Calculated properties

| compound | symmetry | case | method | remark | electron effective mass [mₑ] |
|---|---|---|---|---|---|
| Bi4S3Te3 | R3m, rhombohedral | -2% uniaxial strain along [1-100] | DFT-LDA | doubtful: the gap is so narrow that the bands may be inverted | 0.24 |